{"compound": "an interstitial H2 molecule in amorphous InGaZnO4", "system": "mean over sites beside voids", "method": "DD-PBE0", "remark": "a learned potential made the glass; not checked against measurements", "lowest single-hop barrier (charge 0, H2 moves to another place) [eV]": 0.79}
{"compound": "oxygen interstitial (O_i) in a-In-Ga-Zn-O with In:Ga:Zn = 1:1:2", "system": "averaged over sites", "method": "DFT-r2SCAN", "remark": "a learned potential made the glass; not checked against measurements; it may sooner change its charge at some sites; a lower hop is often missed", "lowest single-hop barrier (charge -2, the spare oxide ion moves on) [eV]": 0.86}